First-principles data

At the DFT-r2SCAN level, KYbP2O7 [No. 14] shows a mean Bader charge (K) of 0.91 e, a mean Bader charge (Yb) of 2.29 e, a mean Bader charge (P) of 3.88 e and a mean Bader charge (O) of -1.57 e.
According to DFT-r2SCAN, TiMn3Ir2Al2 [No. 115] has a mean Bader charge (Ti) of 1.41 e, a mean Bader charge (Mn) of 0.32 e, a mean Bader charge (Ir) of -2.90 e and a mean Bader charge (Al) of 1.72 e.
At the DFT-r2SCAN level, Zr3GeN [No. 63] shows a mean Bader charge (Zr) of 1.29 e, a mean Bader charge (Ge) of -1.92 e and a mean Bader charge (N) of -1.95 e.
According to r2SCAN+rVV10, C9H13NO10 [P-1] has a mean Bader charge (C) of 0.89 e, a mean Bader charge (H) of 0.45 e, a mean Bader charge (O) of -1.25 e and a mean Bader charge (N) of -1.36 e.
At the DFT-r2SCAN level, MgAg9Ga2 [No. 123] shows a mean Bader charge (Mg) of 1.57 e, a mean Bader charge (Ag) of -0.23 e and a mean Bader charge (Ga) of 0.25 e.
At the DFT-r2SCAN level, PdO2 [P42/mnm] shows a mean Bader charge (Pd) of 1.60 e and a mean Bader charge (O) of -0.80 e.
According to DFT-r2SCAN, MoO3 [Pm-3m] has a mean Bader charge (Mo) of 2.97 e and a mean Bader charge (O) of -0.99 e.
According to DFT-r2SCAN, LaRe2Si2 [No. 74] has a mean Bader charge (La) of 1.49 e, a mean Bader charge (Re) of -0.20 e and a mean Bader charge (Si) of -0.55 e.
According to DFT-r2SCAN, NiCu5 [Cm] has a mean Bader charge (Ni) of -0.08 e and a mean Bader charge (Cu) of 0.02 e.
According to DFT-r2SCAN, NpZr3N6 [No. 148] has a mean Bader charge (Np) of 2.37 e, a mean Bader charge (Zr) of 2.39 e and a mean Bader charge (N) of -1.59 e.
At the DFT-r2SCAN level, SnIrTe [No. 4] shows a mean Bader charge (Sn) of 0.73 e, a mean Bader charge (Ir) of -0.78 e and a mean Bader charge (Te) of 0.05 e.
According to DFT-r2SCAN, La3Pd4Zn4 [No. 12] has a mean Bader charge (La) of 1.54 e, a mean Bader charge (Pd) of -1.09 e and a mean Bader charge (Zn) of -0.06 e.
At the DFT-r2SCAN level, HgMnGa4S8 [No. 81] shows a mean Bader charge (Hg) of 0.60 e, a mean Bader charge (Mn) of 1.25 e, a mean Bader charge (Ga) of 1.32 e and a mean Bader charge (S) of -0.89 e.
According to DFT-r2SCAN, LiWSbO6 [No. 60] has a mean Bader charge (Li) of 0.92 e, a mean Bader charge (W) of 3.03 e, a mean Bader charge (Sb) of 3.11 e and a mean Bader charge (O) of -1.18 e.
At the DFT-r2SCAN level, YScCSe [No. 164] shows a mean Bader charge (Y) of 1.83 e, a mean Bader charge (Sc) of 1.77 e, a mean Bader charge (C) of -2.24 e and a mean Bader charge (Se) of -1.36 e.
According to r2SCAN+rVV10, gamma-indium(III) selenide has a mean Bader charge (In) of 1.15 e and a mean Bader charge (Se) of -0.77 e.
At the r2SCAN+rVV10 level, CrGeOS [Amm2] shows a mean Bader charge (Cr) of 1.36 e, a mean Bader charge (Ge) of 0.87 e, a mean Bader charge (O) of -1.28 e and a mean Bader charge (S) of -0.95 e.
At the r2SCAN+U level, Zn2Mo3O8 [No. 186] shows a mean Bader charge (Zn) of 1.40 e, a mean Bader charge (Mo) of 2.16 e and a mean Bader charge (O) of -1.16 e.
At the DFT-r2SCAN level, Na5InGe2 [No. 11] shows a mean Bader charge (Na) of 0.78 e, a mean Bader charge (In) of -0.53 e and a mean Bader charge (Ge) of -1.68 e.
At the r2SCAN+rVV10 level, Ba(OH)I·4H2O [No. 2] shows a mean Bader charge (Ba) of 1.68 e, a mean Bader charge (O) of -1.28 e, a mean Bader charge (H) of 0.60 e and a mean Bader charge (I) of -0.72 e.
According to DFT-r2SCAN, Sc12RuAl3 [P4/mmm] has a mean Bader charge (Sc) of 0.89 e, a mean Bader charge (Ru) of -3.23 e and a mean Bader charge (Al) of -2.30 e.
At the DFT-r2SCAN level, Cu7ZnSi2 [No. 139] shows a mean Bader charge (Cu) of -0.06 e, a mean Bader charge (Zn) of 0.20 e and a mean Bader charge (Si) of 0.11 e.
According to r2SCAN+rVV10, C7H6CdN4S2 [P21/c] has a mean Bader charge (Cd) of 1.26 e, a mean Bader charge (C) of 0.47 e, a mean Bader charge (N) of -1.36 e, a mean Bader charge (H) of 0.09 e and a mean Bader charge (S) of 0.17 e.
At the DFT-r2SCAN level, BaPt2GaSn [No. 129] shows a mean Bader charge (Ba) of 1.31 e, a mean Bader charge (Pt) of -1.16 e, a mean Bader charge (Ga) of 0.46 e and a mean Bader charge (Sn) of 0.55 e.
At the DFT-r2SCAN level, Cs2Ba(O2)2 [No. 122] shows a mean Bader charge (Cs) of 0.83 e, a mean Bader charge (Ba) of 1.54 e and a mean Bader charge (O) of -0.80 e.
According to r2SCAN+rVV10, Rb2Nb2P2S11 [No. 11] has a mean Bader charge (Rb) of 0.85 e, a mean Bader charge (Nb) of 1.75 e, a mean Bader charge (P) of 1.66 e and a mean Bader charge (S) of -0.78 e.
At the r2SCAN+U level, Ac2NiSnO6 [No. 14] shows a mean Bader charge (Ni) of 1.34 e, a mean Bader charge (Ac) of 2.28 e, a mean Bader charge (Sn) of 2.50 e and a mean Bader charge (O) of -1.40 e.
According to DFT-r2SCAN, CaLaNi4In2 [No. 25] has a mean Bader charge (Ca) of 1.33 e, a mean Bader charge (La) of 1.29 e, a mean Bader charge (Ni) of -0.45 e and a mean Bader charge (In) of -0.40 e.
According to DFT-r2SCAN, Ag2GaAl2 [No. 164] has a mean Bader charge (Ag) of -0.39 e, a mean Bader charge (Ga) of 0.09 e and a mean Bader charge (Al) of 0.35 e.
At the DFT-r2SCAN level, Ba2HfZrO6 [Fm-3m] shows a mean Bader charge (Ba) of 1.58 e, a mean Bader charge (Hf) of 2.68 e, a mean Bader charge (Zr) of 2.65 e and a mean Bader charge (O) of -1.41 e.
At the DFT-r2SCAN level, BaCa2Ag [No. 123] shows a mean Bader charge (Ba) of 0.41 e, a mean Bader charge (Ca) of 0.73 e and a mean Bader charge (Ag) of -1.88 e.
According to DFT-r2SCAN, VCr4Ir5 [No. 123] has a mean Bader charge (V) of 1.19 e, a mean Bader charge (Cr) of 0.95 e and a mean Bader charge (Ir) of -1.00 e.